DFT results

ZrSnS₃Te (P2₁), (4+4) SL by DFT (r2SCAN) -> formation energy per atom -0.8 eV/atom
Pd₂CoNiGe₂Si₂ (Pm), (2+2) SL by DFT (r2SCAN) (remark: doubtful: it includes the strain energy of another functional's geometry) -> formation energy per atom -0.3 eV/atom
scandium thallium selenide (ScTlSe₂) (R3̄m) by DFT-PBEsol -> formation energy per atom -1.2 eV/atom
Sn2SiGe (P2/c), 2 + 2 superlattice by DFT-PBE -> formation energy per atom 0.2 eV/atom
C15 HfNi2 (Fd-3m) by PET-OMat-S (machine-learned potential) -> formation energy per atom -0.5 eV/atom
intermetallic AgCuAl (I4mm) by MACE-MPA-0 (machine-learned potential) -> formation energy per atom -0.1 eV/atom
PtNiGeSi (Pm) by AM05 (remark: doubtful: it includes the strain energy of another functional's geometry) -> formation energy per atom -0.6 eV/atom
intermetallic IrNiCu₂ (P3m1) by DFT-PBE -> formation energy per atom 0.1 eV/atom
KLaTiRuO₆ (P4/mmm), (2+2) SL by DFT-PBEsol -> formation energy per atom -2.5 eV/atom
FeSeS (Pmn2₁) by DFT-PBEsol (remark: doubtful) -> formation energy per atom -0.6 eV/atom
ordered In₀.₅Ga₀.₅Sb (P3m1), (2+2) SL by DFT (r2SCAN) -> formation energy per atom -0.2 eV/atom
titanium tungsten vanadium oxide (TiWV₂O₈) (P2), (2+2) SL by SCAN (remark: doubtful: it includes the strain energy of another functional's geometry) -> formation energy per atom -2.7 eV/atom